Q: What does optB88-vdW give for Re substituting for Mo in VMoSb4 (space group Cm) (1 in 6)?
A: The N(E) within ~0.4 eV of E_F is 0.564 states/eV per atom.

Task: estimate the optB88-vdW result for Pt5Zn (space group P4/mmm).
Answer: N(E) within ~0.4 eV of E_F 1.067 states/eV per atom

Task: estimate the DFT-r2SCAN result for AgNi2Cu2 (space group Fmm2).
Answer: N(E) within ~0.4 eV of E_F 0.675 states/eV per atom, spin polarization near E_F -55.26 % and max. atomic spin moment m_s 0.741 Bohr magnetons

Q: What does DFT-PBEsol give for Ta6W5Mo (space group Immm)?
A: The N(E) within ~0.4 eV of E_F is 0.747 states/eV per atom, the Hill shear modulus is 83.82 GPa, the Young's modulus (Voigt–Reuss–Hill average) is 227.2 GPa, the VRH Poisson's ratio is 0.355, the longitudinal wave velocity of the polycrystalline aggregate is 4.598 km/s and the speed of sound (shear waves, polycrystal) is 2.180 km/s.

Q: What does DFT (LDA) give for a neutral Se_{i} center in NbMo3Se6Te2 (space group P3m1) (36-atom host supercell)?
A: The N(E) within ~0.4 eV of E_F is 0.266 states/eV per atom.

Task: estimate the DFT-PBEsol result for an In_{Al} center in CaAu2Al (space group Pnma) (1 out of 8).
Answer: N(E) within ~0.4 eV of E_F 0.354 states/eV per atom

Q: What does DFT-PBEsol give for MnFe5 (space group P1)?
A: The N(E) within ~0.4 eV of E_F is 1.203 states/eV per atom.

Task: estimate the DFT-HSE06 result for Pd substituting for Ni in LaNiP (space group P63/mmc) (1 in 12).
Answer: N(E) within ~0.4 eV of E_F 0.345 states/eV per atom

Q: What does DFT-r2SCAN give for a neutral C_{i} center in GdPd2O4 (space group I4_1/a) (28-atom host supercell)?
A: The N(E) within ~0.4 eV of E_F is 0.199 states/eV per atom, the spin polarization near E_F is -3.78 %, the total spin magnetic moment of the cell is 28.03 Bohr magnetons and the max. atomic spin moment m_s is 6.923 Bohr magnetons.

Q: What does DFT (LDA) give for La substituting for U (next to 2 Fe and 12 Si) in U3Fe2Si7 (space group P2/m) (1 in 6)?
A: The N(E) within ~0.4 eV of E_F is 1.432 states/eV per atom, the spin polarization near E_F is 41.93 %, the total spin magnetic moment of the cell is 5.491 Bohr magnetons and the max. atomic spin moment m_s is 1.339 Bohr magnetons.

Q: What does BEEF-vdW give for a Hf_{Ca} center (11-fold site) in Ca2CuGe2 (space group C2/m) (1 out of 12)?
A: The N(E) within ~0.4 eV of E_F is 0.301 states/eV per atom.

Task: estimate the r2SCAN+D3(BJ)-ATM result for Mg4YPt2 (space group P42/mnm).
Answer: N(E) within ~0.4 eV of E_F 0.489 states/eV per atom

Task: estimate the DFT-PBEsol result for a neutral N_{i} center in CaCo2SiGe (space group I4mm) (25-atom host supercell).
Answer: N(E) within ~0.4 eV of E_F 0.527 states/eV per atom

Task: estimate the DFT-r2SCAN result for a Bi_{Ta} center (site 3 of 4) in Ta4MoSe10 (space group Cm) (1 out of 12).
Answer: N(E) within ~0.4 eV of E_F 0.474 states/eV per atom

Task: estimate the DFT-HSE06 result for an Au_{Mn} center in MnAl (space group Pm-3m) (1 out of 16).
Answer: N(E) within ~0.4 eV of E_F 0.293 states/eV per atom, spin polarization near E_F -49.33 %, total spin magnetic moment of the cell 55.08 Bohr magnetons and max. atomic spin moment m_s 4.052 Bohr magnetons

Task: estimate the MVS result for a Ge_{As} center (next to 4 Al) in GaAl3N2As2 (space group P3m1) (1 out of 8).
Answer: N(E) within ~0.4 eV of E_F 0.105 states/eV per atom